First-principles data

r2SCAN gives Ti2NbSi (Cmcm) a mass density of 5.51 g/cm³, an energy relative to the most stable decomposition products of 26 meV atom⁻¹, a cohesive energy E_c of 5.62 eV/atom and a DOS at the Fermi level of 0.66 per eV per atom. r2SCAN predicts that a (10-14)-oriented surface of trigonal Cr5 Ga1 (#164) has a surface energy σ of 2.42 J m⁻².